Simulation summary

Task: estimate the r2SCAN+rVV10 result for Al1 Ga1 Se3 Te1 Zn1 [P1, #1].
Answer: electron effective mass 0.27 m_e

Task: estimate the r2SCAN result for Cu1 F6 Fr1 Tl1 [Imma, #74].
Answer: electron effective mass 1.70 m_e

Q: What does r2SCAN+rVV10 give for Cl1 Cs4 F1 H2 [Imma, #74]?
A: The electron effective mass is 1.10 m_e.

Q: What does r2SCAN give for In3AlO6 [R-3]?
A: The electron effective mass is 0.25 m_e.

Q: What does r2SCAN give for Tl2U3HfO12 [R-3m]?
A: The electron effective mass is 14.00 m_e.

Task: estimate the r2SCAN+rVV10 result for Fr3 Nb1 S3 Te1 [R3m, #160].
Answer: electron effective mass 1.30 m_e

Q: What does r2SCAN+rVV10 give for thallium oxychloride (TlOCl) [Pmmn, #59]?
A: The electron effective mass is 0.28 m_e.

Task: estimate the r2SCAN result for beta-Zn2V2O7 [C2/m].
Answer: electron effective mass 2.10 m_e

Task: estimate the r2SCAN+rVV10 result for ordered AlSb0.75As0.25 [P-43m, #215].
Answer: electron effective mass 0.20 m_e

Q: What does r2SCAN+rVV10 give for YCuSnTe3 [Cmcm]?
A: The electron effective mass is 0.40 m_e.

Task: estimate the r2SCAN result for Au2 Cs2 K2 O1 [C2/m, #12].
Answer: electron effective mass 0.47 m_e

Task: estimate the r2SCAN+U result for TlMn3(BO3)4 [C2].
Answer: electron effective mass 0.88 m_e

Q: What does r2SCAN+rVV10 give for C9H20N2O4 [Cmc2_1, #36]?
A: The electron effective mass is 15.00 m_e.

Q: What does r2SCAN give for Bi1 Cl4 Nd3 O4 [Pmm2, #25]?
A: The electron effective mass is 0.95 m_e.

Task: estimate the r2SCAN+rVV10 result for Cs2CaMgAs2 [P-4m2].
Answer: electron effective mass 0.29 m_e

Q: What does r2SCAN give for Ac2 Ba1 Be1 S5 [I4/mcm, #140]?
A: The electron effective mass is 0.64 m_e.

Task: estimate the r2SCAN result for Cu3 S3 Y1 [R-3, #148].
Answer: electron effective mass 0.84 m_e

Task: estimate the r2SCAN result for F11 Ge2 Sr1 [Ima2, #46].
Answer: electron effective mass 8.40 m_e

Task: estimate the r2SCAN result for H3 Na1 Ra1 [Pm-3m, #221].
Answer: electron effective mass 0.35 m_e

Task: estimate the r2SCAN result for Ba4 Ga1 O8 Sb1 [Cmmm, #65].
Answer: electron effective mass 0.45 m_e

Task: estimate the r2SCAN+U result for Ni1 O12 P3 Ti2 [R-3c, #167].
Answer: electron effective mass 24.00 m_e

Q: What does r2SCAN+rVV10 give for Cs4 Ge1 Se4 [P4_2/nmc, #137]?
A: The electron effective mass is 0.98 m_e.

Q: What does r2SCAN+U give for F12 Fr2 Mo3 Tl1 [R-3m, #166]?
A: The electron effective mass is 1.40 m_e.

Q: What does r2SCAN+U give for Co1 Cu1 F6 Zn1 [C2/c, #15]?
A: The electron effective mass is 7.00 m_e.